Calculated properties

HSE06 ΔSCF on r2SCAN+rVV10 geometries run on amorphous SiO2 with 4.1 F per nm², surface Si atom (bonded to 4 O, and to N of the adsorbate; 1.2 Å below the adsorbate-free surface's top heavy atom) beside intact adsorbed Hf(NEtMe)4, coverage 0.69 per nm² (remark: its lab check passed, but had no case like this; one small patch, and a learned potential made the glass; the surface is metastable, as it has a lower form) finished: BE(Si 2p3/2) relative to E_vac of the surface prior to adsorption (single-line experimental calibration) = 109.13 eV, silicon 2p3/2 core-electron binding energy shift (ΔCEBE) from the same level in the substrate = -0.44 eV